Simulation summary

We ran r2SCAN with semicore states on an In atom (bonded to 6 O at 2.09 to 2.28 Å) in a-InGaZnO4 (cooling rate 3 K/ps) (quenched, defect-free, sample ID 7) (remark: such values missed their lab check, which had only other elements; a learned potential made the glass) and found that its QCC C_Q for In-115 is -177 MHz.